Computed values

When the reaction O-H* + Ru(dmpd)2 → O-Ru(dmpd)* + Hdmpd (Ru(dmpd)2 = bis(2,4-dimethylpentadienyl)ruthenium) at a full inhibitor layer of acetic acid (bound by AcOH + OH* → C2H3O2* + H2O; 0.7 per nm²) on methylated amorphous SiO2 (a model of SiOCH), with 2.8 Si-CH3 and 1.4 OH per nm² (1.45 nm² cell) is calculated with r2SCAN+rVV10 (remark: not checked against measurements; a higher saddle may lie on the way; from a constrained structure, not a true saddle; one patch of a glass that a learned potential made; the slab may have a lower form; the true top may be higher), the transition-state energy relative to the separated reactants is 2.00 eV, the activation barrier from the adsorbed state is 2.63 eV and the increase in TS energy caused by the inhibitor, relative to the uninhibited surface, each at its best site is 1.58 eV.

We ran rev-vdW-DF2//r2SCAN+rVV10 on the reaction Mo(PhEt)2 → C16H19Mo* + H* (by C-H scission; Mo(PhEt)2 = bis(ethylbenzene)molybdenum) on clean W(110) surface (lateral cell area: 1.13 nm²) (remark: r2SCAN+rVV10 missed its lab check on barriers; a structure isn't fully relaxed; crowded by its periodic images) and found that its transition-state energy relative to the separated reactants is -3.25 eV.

We ran rev-vdW-DF2//r2SCAN+rVV10 on the reaction [C6H6N]* + Mo(CO)6 → [C6H6N]Mo(CO)5* + CO at a full inhibitor layer of aniline (bound by aniline + OH* → C6H6N* + H2O; 4.5 per nm²) on amorphous Al2O3 with 7.2 OH per nm² (1.11 nm² cell) (remark: not checked against measurements; from a constrained structure, not a true saddle; one patch of a glass that a learned potential made; the slab has a lower form) and found that its transition-state energy relative to the separated reactants is 5.83 eV and its activation barrier from the adsorbed state is 6.12 eV.

When the reaction [C4H9S]* + Ru(PhEt)(Et-chd) → [C4H9S]Ru(PhEt)* + Et-chd (Ru(PhEt)(Et-chd) = (1-ethyl-1,4-cyclohexadiene)(ethylbenzene)ruthenium) at a full inhibitor layer of butanethiol (bound by BuSH → C4H9S* + ½ H2; 5.7 per nm²), less one molecule per cell, on clean Ru(0001) surface (lateral cell area: 1.57 nm²) is calculated with rev-vdW-DF2//r2SCAN+rVV10 (remark: not checked against measurements; a structure isn't fully relaxed; from a constrained structure, not a true saddle; its electronic state is in doubt), the transition-state energy relative to the separated reactants is 4.83 eV and the activation barrier from the adsorbed state is 5.54 eV.

We ran rev-vdW-DF2//r2SCAN+rVV10 on the reaction MoOF4 → MoOF3* + F* on amorphous Ta2O5 with 4.7 OH per 100 Å² of surface (lateral cell area: 1.27 nm²) (remark: r2SCAN+rVV10 missed its lab check on barriers; one patch of a glass that a learned potential made; the slab has a lower form) and found that its transition-state energy relative to the separated reactants is -0.90 eV.

When the reaction Hf(NMe2)4 → C8H23HfN4* + H* (by C-H scission; Hf(NMe2)4 = tetrakis(dimethylamido)hafnium) at a full inhibitor layer of acetic acid (bound by AcOH → C2H3O2* + ½ H2; 6.8 per nm²) on clean Co(0001) surface (lateral cell area: 1.47 nm²) is calculated with r2SCAN+rVV10 (remark: not checked against measurements; the inhibitors move aside, over an unknown barrier), the transition-state energy relative to the separated reactants is 1.38 eV and the activation barrier from the adsorbed state is 1.86 eV.

We ran rev-vdW-DF2//r2SCAN+rVV10 on the reaction [C2H3O2]* + MoOF4 → F* + [C2H3O2]MoOF3* at a full inhibitor layer of acetic acid (bound by AcOH → C2H3O2* + ½ H2; 5.6 per nm²) on bare TiN(100) (1.78 nm² cell) (remark: not checked against measurements) and found that its transition-state energy relative to the separated reactants is -0.32 eV and its ΔE, separated reactants → adsorbed products is -0.86 eV.

We ran rev-vdW-DF2 on r2SCAN+rVV10 geometries on the reaction B-N + H2 → B-H + H-N of one molecule with one B-N bond in a-BN with sp² hybridization (lowest value found among bonds of this type) (remark: barely checked against measurements; the glass is a bond-switching model; probably about 0.2 eV too low, to judge by coupled cluster on molecules; the H passes by way of another atom) and found that its ETS (vs. free gas + empty glass) is 0.18 eV.

We ran HSE06-D3(BJ)//r2SCAN+rVV10 on the reaction O-H* + MoOF4 → O-MoOF3* + HF on amorphous HfO2 with 6.7 OH per nm² (1.19 nm² cell) (remark: r2SCAN+rVV10 missed its lab check on barriers; one patch of a glass that a learned potential made; the products lie above the transition state; the saddle covers only part of the step) and found that its transition-state energy relative to the separated reactants is -1.50 eV.

We ran r2SCAN+rVV10 on the reaction N-H* + MoF6 → N-MoF5* + HF at a full inhibitor layer of acetic acid (bound by AcOH + NH2* → C2H3O2* + NH3; 4.3 per nm²) on NH2/NH-terminated amorphous Si3N4 (4.3 NH2/nm², 4.3 NH/nm²) (lateral cell area: 1.16 nm²) (remark: not checked against measurements; its edge-sharing tetrahedra may be unusually reactive; one patch of a glass that a learned potential made; the slab has a lower form) and found that its transition-state energy relative to the separated reactants is 0.43 eV, its activation barrier from the adsorbed state is 1.02 eV, its increase in TS energy caused by the inhibitor, relative to the uninhibited surface, each at its best site is 1.07 eV, its ΔE, separated reactants → adsorbed products is -0.81 eV and its energy of the separated products relative to the separated reactants is -0.24 eV.

We ran rev-vdW-DF2//r2SCAN+rVV10 on the reaction [C4H9S]* + HfCl4 → Cl* + [C4H9S]HfCl3* at a full inhibitor layer of butanethiol (bound by BuSH → C4H9S* + ½ H2; 5.9 per nm²), less one molecule per cell, on clean Mo(110) surface (lateral cell area: 1.54 nm²) (remark: not checked against measurements; the top may be a constrained point on the way into the layer) and found that its transition-state energy relative to the separated reactants is 1.47 eV.

We ran optB88-vdW//r2SCAN+rVV10 on the reaction O-H* + Hf(NMe2)4 → O-Hf(NMe2)3* + HNMe2 (Hf(NMe2)4 = tetrakis(dimethylamido)hafnium) at a full inhibitor layer of butanal (bound by butanal + H* → C4H9O*; 3.0 per nm²) on hydroxylated m-ZrO2(-111) with 4.5 bridging OH/nm² (lateral cell area: 1.33 nm²) (remark: not checked against measurements; an unconfirmed saddle) and found that its transition-state energy relative to the separated reactants is 0.13 eV, its activation barrier from the adsorbed state is 1.17 eV and its increase in TS energy caused by the inhibitor, relative to the uninhibited surface, each at its best site is 2.34 eV.

When the reaction Hf(NMe2)4 → Hf(NMe2)3* + NMe2* (Hf(NMe2)4 = tetrakis(dimethylamido)hafnium) at a full inhibitor layer of diethyl sulfide (bound by Et2S → C4H9S* + ½ H2; 2.7 per nm²) on clean Cu(111) surface (lateral cell area: 1.48 nm²) is calculated with rev-vdW-DF2//r2SCAN+rVV10 (remark: not checked against measurements; from a constrained structure, not a true saddle; the inhibitors move aside, over an unknown barrier), the transition-state energy relative to the separated reactants is 0.79 eV and the activation barrier from the adsorbed state is 1.43 eV.

We ran r2SCAN+rVV10 on the reaction Si-O + H2O → Si-OH + H-O of one molecule with one Si-O bond in porous organosilicate glass (SiCOH) with a CH3:Si ratio of 2:3 (Si27C18O45H54 model) (mean value for 3 representative bonds) (remark: barely checked against measurements; the glass is a bond-switching model; probably about 0.2 eV too low, to judge by coupled cluster on molecules) and found that its ETS (vs. free gas + empty glass) is 1.33 eV and its transition-state energy above the molecule's lowest state beside the bond is 1.71 eV.

We ran r2SCAN+rVV10 on the reaction P-O + NH3 → P-NH2 + H-O of one molecule with one P-O bond in amorphous phosphosilicate with a 1:8 phosphorus-to-silicon atom ratio (represented by Si32P4O74) (P–O scission at a site chosen as representative, 1.57 Å bond, target P bound to 4 O, leaving-group O shared by 1 P and 1 Si with a bridging angle of 134°) (remark: barely checked against measurements; the glass is a bond-switching model; probably about 0.2 eV too low, to judge by coupled cluster on molecules; the highest of 2 saddles; the H passes by way of another atom; a higher saddle may lie on the way) and found that its ETS (vs. free gas + empty glass) is 1.38 eV and its transition-state energy above the molecule's lowest state beside the bond is 1.83 eV.

When the reaction SiH2(g) → SiH2* (addition to dangling bonds; the Si atom bridges the two sites) at neighbouring atoms of two dimers in one row (bare Si and bare Si) on clean Si(001)-2×1 (2.36 nm² cell) is calculated with rev-vdW-DF2//r2SCAN+rVV10 (remark: r2SCAN+rVV10 missed its lab check on barriers; a lower path may exist; a state with two lone dangling bonds may have a lower, spin-polarized form; a structure isn't fully relaxed), the transition-state energy relative to the separated reactants is -2.29 eV.

We ran r2SCAN+rVV10 on the reaction Si-C + HF → Si-F + H-C of one molecule with one Si-C bond in a-SiOCN (11 at.% H, Si40O40N18C10H14 supercell) (at a representative 1.86 Å Si–C bond, attacked Si coordinated by 2 O, 1 N and 1 C, leaving C by 2 H and 2 Si at 109°, 110° and 112° to the bond) (remark: barely checked against measurements; the glass is a bond-switching model; probably about 0.2 eV too low, to judge by coupled cluster on molecules) and found that its ETS (vs. free gas + empty glass) is 1.30 eV and its transition-state energy above the molecule's lowest state beside the bond is 1.54 eV.

We ran optB88-vdW//r2SCAN+rVV10 on the reaction Ru(tmm)(CO)3 → Ru(tmm)(CO)2* + CO* (Ru(tmm)(CO)3 = tricarbonyl(trimethylenemethane)ruthenium) at a full inhibitor layer of aniline (bound by aniline → C6H6N* + H*; 2.7 per nm²) on NiSi(010) without adsorbates, in the Pnma convention that takes b as the shortest axis (lateral cell area: 1.13 nm²) (remark: not checked against measurements; from a constrained structure, not a true saddle; the slab has a lower form) and found that its transition-state energy relative to the separated reactants is 0.53 eV, its activation barrier from the adsorbed state is 1.50 eV and its increase in TS energy caused by the inhibitor, relative to the uninhibited surface, each at its best site is 1.66 eV.

When the reaction Si-Si + NH3 → Si-NH2 + H-Si of one molecule with one Si-Si bond in glassy SiO_x at x = 1.5 (Si44O66 structural model) (attack at Si bearing 2 O and 2 Si, leaving Si bearing 2 O and 2 Si at 102°, 111° and 117° to the reacting bond, one 2.42 Å bond chosen for low transition-state energy) is calculated with r2SCAN+rVV10 (remark: barely checked against measurements; the glass is a bond-switching model; probably about 0.2 eV too low, to judge by coupled cluster on molecules), the ETS (vs. free gas + empty glass) is 0.92 eV and the transition-state energy above the molecule's lowest state beside the bond is 1.19 eV.